DFT results

| formula | space group | case | method | result |
|---|---|---|---|---|
| As4 Ge1 Mn3 Rb2 | C222, no. 21 | - | PBE | highest spin moment of any atom 3.650 μB |
| CdZn2Te3 | P3m1 | -2% uniaxial strain along [1-100] | PBEsol+D3 | calculated direct band gap 0.565 eV |